Calculated properties

Task: estimate the r2SCAN+rVV10 with HSE06 band edges result for a ZnO(11-20)/Rb2Se(110) heterostructure.
Answer: valence-band offset (ZnO minus Rb2Se) -1.82 eV and conduction-band offset (ZnO minus Rb2Se) -1.93 eV

Q: What does r2SCAN+rVV10 with HSE06 band edges give for a MgBr2(0001)/Cu2SiSe3(010) heterostructure?
A: The valence-band offset (MgBr2 minus Cu2SiSe3) is -2.32 eV and the conduction-band offset (MgBr2 minus Cu2SiSe3) is 1.73 eV.

Q: What does r2SCAN+rVV10 with HSE06 band edges give for a NaI(100)/PbS(100) heterostructure?
A: The valence-band offset (NaI minus PbS) is -1.58 eV and the conduction-band offset (NaI minus PbS) is 2.45 eV.

Task: estimate the r2SCAN+rVV10 with HSE06 band edges result for an AgI(110)/HfSiO4(100) heterostructure, fit 2.
Answer: valence-band offset (AgI minus HfSiO4) 3.26 eV and conduction-band offset (AgI minus HfSiO4) -1.76 eV